[PET-OMAD-S (machine-learned potential)] InAlYN₃(112̄0) (P3m1), d_slab = 6.5 Å: specific surface energy = 1.6 J/m²
[LDA] WNbS₄, neutral vacant sulfur site (next to 2 Nb and 1 W) in a sheet, 36-atom host supercell (remark: doubtful): WF = 6.1 eV
[AM05] wurtzite ZnTe (P63mc), (11-20) surface, 10.7 Å film: E_vac − E_CBM = 3.1 eV [measured: ZnTe (F-43m): electron affinity = 3.5 eV (approximate value)]
[PBE+D3(BJ)] SiSSe (P3m1), nanosheet, layer count 3 (remark: doubtful): IP = 5.9 eV
[r2SCAN] Al₉Fe₂Ba (P6/mmm), substitutional nickel on the iron site, 1 in every 4 substituted: substitutional energy = -1.3 eV
[SevenNet-l3i5 (machine-learned potential)] GaIn₂ScO₆ (P6̄m2): C44 = 68.87 GPa, Poisson's ratio (Voigt–Reuss–Hill average) = 0.322, longitudinal acoustic velocity (polycrystalline average) = 6.360 km s⁻¹, polycrystalline shear wave velocity = 3.262 km s⁻¹, Debye temperature (elastic) = 467.1 K
[PBE] NaCl-type tin monophosphide, substitutional silicon on the phosphorus site, 1 in every 16 substituted: electronic density of states near the Fermi level (within about 0.4 eV) = 0.328 states/eV per atom
[PBEsol] SnLiSr (P6₃/mmc), substitutional indium on the tin site, 8.33% In substitution: cell length a = 5.073 Å, cell parameter along the c axis = 14.80 Å, average distance from the impurity site to the 3 nearest atoms = 2.964 Å, relative change in volume per atom = 0.305 %
[revPBE] Cd2HgSeTe2 (P3m1), As substituting for Se, 1 in 4 (remark: doubtful): total magnetic moment per cell = 0.103 μ_B, highest spin magnetic moment among all atomic sites = 0.025 μ_B
[PBE] ordered PbSe₀.₅S₀.₅ (P4/mmm): volume per atom = 28 A^3/atom
[PBEsol] MgZn2O3 (P31m): cell length a = 5.632 Å, cell parameter along the c axis = 5.178 Å
[r2SCAN] indium(101̄0) (P6₃/mmc), d_slab = 8.6 Å: WF = 3.9 eV [measured: In (phase not stated): work function = 4.12 eV (polycrystal or average over low-index faces)]